Formula	Symmetry	Case	Method	Remark	Result	measured
Zn2GeSiN4	I-42m	-3% uniaxial strain along [001], other dimensions held	DFT (PBEsol)	without LO-TO splitting	highest phonon wavenumber at q = 0 (without LO–TO splitting) 807 cm-1	-
Y3CuAl3Ge2	P-62m	-	r2SCAN meta-GGA	-	density of states within about 0.2 eV of the Fermi energy 0.406 states/eV per atom	-
HfAgGa	Amm2	-	r²SCAN+SOC	-	formation enthalpy -0.3 eV atom⁻¹	-
Rb2Mg2PSb	P4mm	-	BLYP	-	bulk elastic modulus 18 GPa	-
Lu2Pb2O7	Fd-3m	-	r2SCAN meta-GGA	-	lowest ω_opt(Γ) (< 0 if imaginary) 69.86 cm-1; average ε_∞ 5.178; mean long-wavelength refractive index 2.276; optical birefringence (extraordinary minus ordinary) 0.000	-
MgLaZn2Ge2	P-3m1	-	r2SCAN meta-GGA	-	density ρ 6.118 g/cm3; nearest-neighbor distance averaged over all atoms 2.719 Å; a 4.409 Å; unit-cell parameter c 7.082 Å; average Zn-site bond length (7 nearest neighbors) 2.724 Å	-
Au4Si	Im-3m	-	PET-MAD-S 1.6 (machine-learned potential)	-	volume 20 A^3/atom	-
Au2Al	I4/mcm	-	SevenNet-0 (machine-learned potential)	-	formation enthalpy -0.3 eV atom⁻¹	Au2Al (γ): formation enthalpy = -104.7 kJ/mol
Sc3TiN4	Cmmm	-	PBEsol+SOC	-	calculated band-gap energy 0.0 eV	-
Mg3Y6Cu2Ni	Cmmm	+1% biaxial strain in the (010) plane, other dimensions held	r2SCAN meta-GGA	-	nearest-neighbor distance averaged over all atoms 3.060 Å; distance from nickel to the closest atom in its first coordination shell 2.928 Å; distance from nickel to the furthest atom in its first coordination sphere 2.973 Å	-
Ga4PSb3	Cm	under biaxial strain of -1.6% in the (001) plane	r2SCAN meta-GGA	-	a 15.41 Å; unit-cell parameter b 4.137 Å; unit-cell parameter c 7.306 Å; density ρ 5.395 g/cm3; nearest-neighbor distance averaged over all atoms 2.499 Å; distance from gallium to the closest atom in its first coordination shell 2.405 Å	-
BaPdH2	R-3m	-	DFT (PBEsol)	-	electron band mass 0.30 m_0	-